DFT results

BaMgGe in P213 by GGA-PBEsol -> electron effective mass m* 0.25 m_e
MnZnF4 in P21/c, (010) surface, 7.2 Å film by r²SCAN (remark: not the ground state) -> E_vac − E_VBM 6.31 eV
trigonal SrCaZn2Si2 in P-3m1, neutral vacant Ca site (VCa), supercell size: 24 atoms by r²SCAN -> average outward displacement of the defect's nearest neighbors -0.036 angstrom, maximum host-atom displacement 0.110 angstrom
Rb2NbCl6 in Fm-3m, (111) surface, 11.5 Å film by r²SCAN -> nearest-neighbor distance averaged over all atoms 2.653 angstrom, slab thickness between the outermost nuclei 8.613 angstrom, shortest interatomic distance 2.410 angstrom